Calculated properties

Within r2SCAN+rVV10, orthorhombic Sr2Cs3Br4Cl3 (Imm2) is found to have a hole effective mass along the c axis of 5.2 m₀, a hole mass along the a-axis of 6.8 m₀ and a hole effective mass along b of 43 m₀.

Within r²SCAN, monoclinic CoMnP2 (P2_1/m) is found to have a magnitude of the Co quadrupole coupling constant of 11.6 MHz and a highest nuclear quadrupole resonance frequency of cobalt of 2.40 MHz.

rhombohedral SrCs2P2O6 (R-3m) was studied in r²SCAN, where its cell volume per atom equals 17.6 Å^3/atom.

Within r2SCAN+U, orthorhombic NpKF4 (Cmmm) is found to have a magnetic moment of 0.00 μB/atom.

orthorhombic CuZr4C2 (Cmcm) was studied in r²SCAN, where its abs. cross section per particle volume (small sphere in water, 400–700 nm) equals 17 μm²/μm³ and its abs. cross section per particle volume (small sphere in water, 700–1350 nm) equals 6.7 μm²/μm³.

monoclinic Yb2Na2B2TeO10 (P2_1/c) was studied in r²SCAN, where its conduction-band effective mass at 9° from the a axis equals 21 m₀ and its electron effective mass m_e* at 9° from the (001) normal equals 41 m₀.

orthorhombic NH4PO2F2 (Pnma) was studied in r2SCAN+rVV10, where its shortest N–H distance equals 1.02 Å, its shortest P–O distance equals 1.48 Å and its shortest P–F distance equals 1.56 Å.

Sr2ZnRhO6 (I4/m) was studied in r²SCAN, where its shortest Rh–O distance equals 1.92 Å, its shortest Zn–O distance equals 2.04 Å and its shortest Sr–O distance equals 2.58 Å.

Within r2SCAN+rVV10, monoclinic La6Sb2TeS3 (C2/m) is found to have an electronic density of states at the Fermi level N(E_F) of 0.42 per eV per atom.

Within r²SCAN, Sc3RhZn8 (R3m) is found to have a mean net atomic charge of Sc from Bader analysis of 1.49 e, a mean net atomic charge of Rh from Bader analysis of -0.89 e and a mean net atomic charge of Zn from Bader analysis of -0.45 e.

Within r²SCAN, Ca3Zn4P2 (P-62m) is found to have a plasma frequency of 2.97 eV, an RMS Fermi velocity of 6.61 ×10⁵ m/s, a ρ·λ of 38.3 ×10⁻¹⁶ Ω m², a minimum plasma energy ħω_p of 1.86 eV, a maximum plasma frequency of 4.42 eV and a resistivity–mean free path product along the best axis of 17.9 ×10⁻¹⁶ Ω m².

Within r2SCAN+U, trigonal Ce2CsCl6 (P-31m) is found to have an electron DOS mass m_de of 6.3 m₀, a conduction-band effective DOS at 300 K of 3.9e+20 cm^-3, a splitting between the lowest CB and the next like-spin CB of 0.38 eV, an energy offset to the CBM of the other spin channel of 0.73 eV, a hole density-of-states effective mass of 16 m₀ and a valence-band effective DOS at 300 K of 1.5e+21 cm^-3.